{"compound": "Pt2GeSi", "space_group": "No. 26", "system": "(010) facet, 6.0 Å film", "method": "WC", "WF [eV]": 4.82}
{"compound": "alpha-silver difluoride", "space_group": "No. 61", "system": "sheet, 2 layers", "method": "r²SCAN+D3(BJ)", "WF [eV]": 6.98}
{"compound": "WMo6", "space_group": "No. 148", "system": "(11-20) facet, 11.7 Å film", "method": "r²SCAN", "WF [eV]": 4.22}
{"compound": "Ni2ZnGa", "system": "(110) film, about 8 Å thick, with Pb for the outermost Ga", "method": "PBEsol", "WF [eV]": 4.24}